DFT (LDA) run on AlGa2InO6 in Cm, +3% uniaxial deformation along [010] finished: computed energy band gap = 2.1 eV
LDA (VWN) run on trigonal Se finished: computed energy band gap = 0.8 eV; vs experimental value: band gap 1.8 eV (298 K)
HSE06@PBE run on chalcopyrite AgAlSe2, at p = 1.5 GPa finished: computed energy band gap = 2.2 eV; vs experimental value: AgAlSe2 (chalcopyrite, I-42d) at ambient pressure: band gap 2.55 eV
PBE0 run on ordered Ge0.5Si0.5O2 in P-6m2, at p = 2 GPa finished: computed energy band gap = 7.1 eV
HSE06@PBE run on ordered Cd0.5Zn0.5Te in R3m, biaxially strained by -1.5% in the (0001) plane finished: computed energy band gap = 1.7 eV
HSE06@PBE run on Nb2O5 in I4/mmm, at p = 5 GPa finished: computed energy band gap = 3.0 eV; vs experimental value: Nb2O5 (amorphous) at ambient pressure: band gap 3.4 eV
DFT-PBEsol run on LiO3Ta in Cmcm finished: computed energy band gap = 3.7 eV; vs experimental value: LiO3Ta (R3c): band gap 4.7 eV
DFT-r2SCAN run on Nb2ReTa in P2/m, in the Nb2VRe lattice finished: computed energy band gap = 0.0 eV